Simulation summary

Formula & Symmetry & Case & Functional & Remark & Surface energy [J/m2] \\
\hline
HgGeSb2 & I-42d & (102) surface & r2SCAN+rVV10 & - & 0.52 \\
Mo1 N2 Zr1 & Pnma & (1 0 2) facet & r2SCAN & - & 2.15 \\
Li1 S3 Sc2 & P$\bar{3}$m1 & (0001) facet & r2SCAN & - & 0.47 \\
In12 P10 S3 & R3 & (13$\bar{4}$4) facet & r2SCAN+rVV10 & - & 0.80 \\
B3 Ni1 Ti2 & Pmmm & (1 0 9) facet, NSP calculation & r2SCAN & - & 3.00 \\
Ca1 Lu2 N8 O24 & I$\bar{4}$ & (1 0 1) facet & r2SCAN & - & 0.12 \\
Ba2 Sb1 & I4/mmm & (1 0 0) facet & r2SCAN+rVV10 & - & 0.53 \\
Ni5 P4 & P3m1 & (01$\bar{1}$1) facet, NSP calculation & r2SCAN & - & 0.88 \\
Na$_3$VO$_4$·3H$_2$O & R3 & (02$\bar{2}$1) facet & r2SCAN & may be polar & 0.65 \\
Si3 V5 & I4/mcm & (1 0 1) facet & r2SCAN & - & 2.45 \\
Cr1 Sn1 & R3 & (11$\bar{2}$0) facet & r2SCAN & - & 0.68 \\
Fe6 Ir3 Ni1 & R3m & (11$\bar{2}$3) facet & r2SCAN & - & 2.50 \\
Fe7 Mo2 Ti4 & R$\bar{3}$m & (01$\bar{1}$5) facet & r2SCAN & - & 2.67 \\
Cs3 I4 Tl1 & R$\bar{3}$m & (01$\bar{1}$5) facet & r2SCAN+rVV10 & - & 0.16 \\
O2 Tc1 & P4$_2$/mnm & (2 0 1) facet & r2SCAN & - & 1.94 \\
Co2 Mo1 Si2 Ti1 & I$\bar{4}$2d & (1 1 0) facet, NSP calculation & r2SCAN+rVV10 & - & 3.08 \\